Simulation summary

According to PET-MAD-S 1.6 (machine-learned potential), W2MoHfSi5 (Cm, monoclinic) has a lowest optical-branch frequency at the BZ center (negative for an imaginary mode) of 99.95 1/cm.

At the EAM (force field) level, AlPtCu2 (P2/m) (remark: doubtful: it relaxed to a cell whose proportions differ from the given one's by over 8%) shows a lowest optical-branch frequency at the BZ center (negative for an imaginary mode) of 63.66 1/cm.

At the PET-OMAD-S+D3(BJ) (machine-learned potential) level, tetragonal CdF<sub>2</sub> (cadmium fluoride) (P4<sub>2</sub>/mnm, no. 136) (at 2.5 GPa) shows a lowest optical-branch frequency at the BZ center (negative for an imaginary mode) of -77.26 1/cm.

According to DFT-LDA, trigonal Al<sub>2</sub>GaAsSb<sub>2</sub> (P3m1, no. 156) has a lowest optical-branch frequency at the BZ center (negative for an imaginary mode) of 43.68 1/cm.

At the PET-OMat-S (machine-learned potential) level, tetragonal MnCo<sub>2</sub> (I4/mcm, no. 140) shows a lowest optical-branch frequency at the BZ center (negative for an imaginary mode) of 50.37 1/cm.

At the SevenNet-0 (machine-learned potential) level, trigonal ZnMgPI (P3m1, no. 156) shows a lowest optical-branch frequency at the BZ center (negative for an imaginary mode) of 30.54 1/cm.

At the GFN1-xTB (tight binding) level, tetragonal Al<sub>5</sub>P<sub>2</sub>As<sub>2</sub>Sb (I-4m2, no. 119) shows a lowest optical-branch frequency at the BZ center (negative for an imaginary mode) of -36.95 1/cm.

According to DFT (PBE), wurtzite indium antimonide (P6<sub>3</sub>mc, no. 186) has a lowest optical-branch frequency at the BZ center (negative for an imaginary mode) of 24.48 1/cm.

According to DFT (PBEsol), rhombohedral ordered HgSe<sub>0.25</sub>Te<sub>0.75</sub> (R-3m, no. 166) has a lowest optical-branch frequency at the BZ center (negative for an imaginary mode) of 35.50 1/cm.

According to PET-OMat-S+D3(BJ) (machine-learned potential), chalcopyrite copper indium diselenide has a lowest optical-branch frequency at the BZ center (negative for an imaginary mode) of 48.29 1/cm.

According to SevenNet-l3i5 (machine-learned potential), tetragonal ZnNaAs (P4/nmm, no. 129) has a lowest optical-branch frequency at the BZ center (negative for an imaginary mode) of 74.57 1/cm.

According to PET-MAD-S 1.6 (machine-learned potential), Ga2S2Se (Imm2) has a lowest optical-branch frequency at the BZ center (negative for an imaginary mode) of 56.22 1/cm.